Simulation summary

N$_{2}$O* → NO* + N* on Mo(110) precovered with 2.7 CH$_{2}$CHCH$_{2}$/nm², simulation cell of 1.12 nm² in the surface plane
functional: rev-vdW-DF2
remark: this method missed its lab check on clean surfaces' barriers
reverse activation barrier from the separately adsorbed products: 2.32 eV
energy of the transition state relative to the gas-phase reactant: -2.65 eV